We ran r2SCAN+rVV10 on Y7AuSe5 (Cmcm) and found that its calculated band gap is 0.0 eV.
When K2TeClF5 (P2_1/c, #14) is calculated with HSE06, the calculated band gap is 6.1 eV.
When Au2SnTe3 (Imm2, #44) is calculated with HSE06, the calculated band gap is 0.0 eV.
When Ba14SrMg (Amm2, #38) is calculated with r²SCAN, the calculated band gap is 0.0 eV.
We ran r²SCAN on TmTiO3Cl (C2/m, #12) (remark: 4f levels left out) and found that its calculated band gap is 3.7 eV.
We ran GW (G₀W₀@r2SCAN) on pyrochlore In2Ge2O7 and found that its calculated band gap is 3.4 eV. In experiments on In2Ge2O7 (C2/m), the band gap is 4.43 eV.
We ran GW (G₀W₀@r2SCAN) on sulvanite-type Cu3VTe4 (P-43m, #215) and found that its calculated band gap is 1.2 eV.
When K2Fe2Cl7 (C2/m, #12) is calculated with HSE06, the calculated band gap is 1.3 eV.
We ran r²SCAN on KTl2PaF8 (I-4m2, #119) and found that its calculated band gap is 3.5 eV.
When Cs3CaHg2Cl9 (P-3m1, #164) is calculated with r2SCAN+rVV10, the calculated band gap is 1.7 eV.
When Cu2SnSiTe4 (Fmm2, #42) is calculated with HSE06, the calculated band gap is 0.2 eV.
We ran r²SCAN on La12Y3In (P4/mmm, #123) and found that its calculated band gap is 0.0 eV.
We ran HSE06 on La3WO7 (P21/m) and found that its calculated band gap is 1.3 eV.
We ran HSE06 on KNa2NbBr8 (P-1, #2) and found that its calculated band gap is 1.6 eV.
We ran HSE06 on Ag3(AsO4)2 (P1, #1) and found that its calculated band gap is 1.7 eV.
When Hf4VRu5 (P4/mmm, #123) is calculated with r²SCAN, the calculated band gap is 0.0 eV.
We ran HSE06 on Cs2SrCd2O4 (C2/m, #12) and found that its calculated band gap is 2.8 eV.
When Na2VPN4 (I-4) is calculated with HSE06, the calculated band gap is 3.1 eV.
When NpNiAsN (P4/nmm, #129) is calculated with r²SCAN, the calculated band gap is 0.0 eV.
When SrYBS4 (P21/m) is calculated with HSE06, the calculated band gap is 2.6 eV.
We ran HSE06 on BaCu2CdF8 (I422) and found that its calculated band gap is 5.4 eV.
When GdScO2 (R-3m, #166) is calculated with HSE06, the calculated band gap is 0.6 eV.
When FeScIn2O6 (R3, #146) is calculated with r2SCAN+U, the calculated band gap is 2.9 eV.
We ran HSE06 on C9H16O5 (P2_1, #4) and found that its calculated band gap is 7.3 eV.
When C10H16Cl2N2O4 (P2_1/c, #14) is calculated with HSE06, the calculated band gap is 2.5 eV.
When vacancy-ordered double perovskite Cs2WCl6 is calculated with HSE06, the calculated band gap is 1.4 eV.
When VW2Ru5B2 (P4/mbm, #127) is calculated with r²SCAN, the calculated band gap is 0.0 eV.
When Ag2HgSiS4 (Pmn2_1, #31) is calculated with HSE06, the calculated band gap is 1.7 eV.
When Y4Rh3Ga16 (P4/mmm, #123) is calculated with r²SCAN, the calculated band gap is 0.0 eV.
When Mn3Ni2Pt3 (Immm, #71) is calculated with r²SCAN, the calculated band gap is 0.0 eV.
We ran r2SCAN+rVV10 on (NH4)4Rh(NO3)Cl6 (R32) and found that its calculated band gap is 2.1 eV.
We ran HSE06 on C6H10Br2Cl2CuN8 (P21/c) and found that its calculated band gap is 2.5 eV.